compound, space group, system, method, remark, result
molybdenum monophosphide, P-6m2, "freestanding 1.11 nm thick membrane with (0001) surface orientation, made, 7 atomic layers thick, Mo-terminated top and bottom, top side covered with 5.5 ordered F adatoms per nm², current in the [11-20] direction at 300 K", PBEsol on rescaled r2SCAN geometries, not checked against measurements; functionals differ widely on its moments, Sharvin conductance per unit width 8.24 G₀/nm; ballistic conductance per unit area 0.577 ×10¹⁵ S/m²; area-normalized ballistic conductance relative to bulk 0.920; CRTA conductivity divided by the bulk value at identical τ 0.378; fraction of the adsorbate-free film's ballistic conductance along the same lattice direction 0.847
iridium, Fm-3m, "freestanding 0.41 nm thick membrane with (110) surface orientation, made, at 300 K, for charge transport in the [1-10] direction in a slab of 3 atomic planes", r2SCAN, not checked against measurements, ballistic conductance per unit width at E − EF = -0.2 eV 8.47 G₀/nm; ballistic conductance per unit width at E − EF = -0.1 eV 7.67 G₀/nm; ballistic conductance per unit width at E − EF = +0.1 eV 11.7 G₀/nm; ballistic conductance per unit width at E − EF = +0.2 eV 11.9 G₀/nm
CoSi2, Fm-3m, "free-standing 0.61 nm thick (111) film, 6 atomic layers, both faces Si-terminated and cut 0.77 Å above the next Co layer, with 8.2 O atoms/nm² adsorbed in an ordered layer on the top face, 300 K, current along [10-1]", PBEsol on rescaled r2SCAN geometries, not checked against measurements, Sharvin conductance per unit width 5.95 G₀/nm; ballistic conductance per unit area 0.752 ×10¹⁵ S/m²; area-normalized ballistic conductance relative to bulk 0.935; CRTA conductivity divided by the bulk value at identical τ 0.519; fraction of the adsorbate-free film's ballistic conductance along the same lattice direction 0.714